First-principles data

PBEsol predicts that cadmium sulfide (CdS) (P6_3/mmc, no. 194) has a density of 5.961 g/cm³, a mean distance to the nearest neighbour of 2.720 Å, a lattice constant a of 3.818 Å, a lattice constant c of 6.377 Å and a mean distance from the Cd site to its 8 nearest neighbours of 2.837 Å. In the lab, CdS (greenockite, hexagonal, P63mc) shows a density of 4.82 g/cm³.
GW (G₀W₀@PBE) predicts that AlGa2Sb3 (I-4m2, no. 119) has a calculated smallest direct gap of 0.764 eV.